orthorhombic MnS₂ [Pnma, #62] | PBE (remark: not the ground state) | electronic density of states near the Fermi level (within about 0.4 eV) 0.573 states/eV per atom | spin polarization near EF -25.33 % | maximum atom-resolved spin moment 2.501 μ_B; vs measured: MnS2 (pyrite, Pa-3): ordered moment 5 μB (for Mn)
BaSc4Si3 [P4/mmm] | r2SCAN+SOC | electronic density of states near the Fermi level (within about 0.4 eV) 0.643 states/eV per atom
AlB2-type YB2 [P6/mmm], neutral Y vacancy, 24-atom cell | PBEsol | electronic density of states near the Fermi level (within about 0.4 eV) 0.319 states/eV per atom
orthorhombic WMoN₂ [Pmm2, #25], neutral vacant nitrogen site (next to 4 Mo and 2 W), 32-atom cell | r²SCAN | electronic density of states near the Fermi level (within about 0.4 eV) 0.454 states/eV per atom
beta-brass (CuZn), iron-for-copper substitution, 25% Fe | PBE | electronic density of states near the Fermi level (within about 0.4 eV) 0.321 states/eV per atom | spin polarization near EF 19.16 % | total magnetic moment per cell 0.855 μ_B | maximum atom-resolved spin moment 1.205 μ_B
rhombohedral GeSi₇ [R3, #146], neutral vacant silicon site (site 1 of 3), 32-atom cell | LDA | electronic density of states near the Fermi level (within about 0.4 eV) 0.182 states/eV per atom
tetragonal Mg₂CdAs₂ [P4̄m2, #115], silver-for-magnesium substitution, 8.33% Ag | PBE | electronic density of states near the Fermi level (within about 0.4 eV) 0.193 states/eV per atom
rhombohedral HfTaSi₂ [R3̄m, #166] | r2SCAN+rVV10 | electronic density of states near the Fermi level (within about 0.4 eV) 0.451 states/eV per atom
orthorhombic ThTiB₄ [Cmmm, #65] | LDA | electronic density of states near the Fermi level (within about 0.4 eV) 0.335 states/eV per atom
trigonal HfPt₂SeTe₅ [P3m1, #156], bismuth-for-tellurium substitution (site 4 of 5), 1 in 20 | PBE+D3(BJ) | electronic density of states near the Fermi level (within about 0.4 eV) 0.326 states/eV per atom
tetragonal Ca₄InBi [P4mm, #99], sodium-for-calcium substitution (next to 1 Bi, 8 Ca and 4 In), 1 in 16 | PBE | electronic density of states near the Fermi level (within about 0.4 eV) 0.625 states/eV per atom
hematite (Fe₂O₃) | PBEsol | electronic density of states near the Fermi level (within about 0.4 eV) 0.766 states/eV per atom | spin polarization near EF -77.12 % | maximum atom-resolved spin moment 0.939 μ_B; vs measured: ordered moment 5 μB (α, corundum, for Fe, approximate, neutron diffraction)
tetragonal Ta₃Ga₂ [P4/mbm, #127] | PBEsol | electronic density of states near the Fermi level (within about 0.4 eV) 0.360 states/eV per atom
TiNbGe4 [Amm2] | PBEsol | electronic density of states near the Fermi level (within about 0.4 eV) 0.512 states/eV per atom
WMoC [P21/c] | LDA | electronic density of states near the Fermi level (within about 0.4 eV) 0.515 states/eV per atom
trigonal Hf₂TiC₃ [P3̄m1, #164], neutral vacant titanium site, 24-atom cell | WC | electronic density of states near the Fermi level (within about 0.4 eV) 0.282 states/eV per atom
Si4Ge3Sn [P3m1], neutral Si vacancy (next to 1 Ge and 3 Si), 32-atom cell | LAK | electronic density of states near the Fermi level (within about 0.4 eV) 0.151 states/eV per atom
Pt2ZnAg [P4/mmm], Cd substituting for Ag, 1 in 8 | PBEsol | electronic density of states near the Fermi level (within about 0.4 eV) 0.419 states/eV per atom
tetragonal NbWCr₂N₂ [P4/nmm, #129] | PW91 | electronic density of states near the Fermi level (within about 0.4 eV) 0.441 states/eV per atom
Mn3PtNi2Sb3 [P3m1] | PBEsol | electronic density of states near the Fermi level (within about 0.4 eV) 0.293 states/eV per atom | spin polarization near EF 65.39 % | maximum atom-resolved spin moment 3.601 μ_B
trigonal Pt₄S₂Se₃Te₃ [P3m1, #156], antimony-for-tellurium substitution (site 2 of 3), 1 in 9 | PBE+D3(BJ) | electronic density of states near the Fermi level (within about 0.4 eV) 0.304 states/eV per atom
trigonal MoSi₂C₃ [P3m1, #156] | PBE | electronic density of states near the Fermi level (within about 0.4 eV) 0.339 states/eV per atom
LaYCuO4 [I4mm], neutral Y interstitial, 35-atom cell | PBEsol | electronic density of states near the Fermi level (within about 0.4 eV) 0.066 states/eV per atom
NbZrO4 [P-4m2], under -2.4% of biaxial strain in the (001) plane | PBEsol (remark: doubtful) | electronic density of states near the Fermi level (within about 0.4 eV) 0.528 states/eV per atom
monoclinic Ni₃PtGeSi₃ [Pm, #6] | PBE | electronic density of states near the Fermi level (within about 0.4 eV) 0.322 states/eV per atom | Ni₄GeSi₃–Pt₄GeSi₃ mixing energy (Pm endmembers as reference) -1.902 meV/atom
orthorhombic PtNi₃Ge₂Si₂ [Amm2, #38], aluminum-for-nickel substitution (10-fold site), 1 in 12 | r²SCAN | electronic density of states near the Fermi level (within about 0.4 eV) 0.330 states/eV per atom
tetragonal Si₃CGe₂ [I4̄m2, #119], neutral germanium on the silicon site (next to 2 C), 30-atom cell | GFN1-xTB (tight binding) | electronic density of states near the Fermi level (within about 0.4 eV) 0.095 states/eV per atom
trigonal TiPdGe [P31m, #157], neutral vacant germanium site (next to 3 Pd and 6 Ti), 27-atom cell | PBE | electronic density of states near the Fermi level (within about 0.4 eV) 0.708 states/eV per atom
trigonal PbSi₅Ge₆ [P3m1, #156] | r²SCAN | electronic density of states near the Fermi level (within about 0.4 eV) 0.084 states/eV per atom
cubic NiSe₂ [Pa3̄, #205] | r²SCAN | electronic density of states near the Fermi level (within about 0.4 eV) 0.586 states/eV per atom
trigonal SnSi₂Ge₃ [P3m1, #156], neutral silicon on the germanium site (next to 3 Si and 1 Sn), 24-atom cell | LDA+SOC | electronic density of states near the Fermi level (within about 0.4 eV) 0.103 states/eV per atom
tetragonal IrPdGe [P4/nmm, #129] | PBE | electronic density of states near the Fermi level (within about 0.4 eV) 0.656 states/eV per atom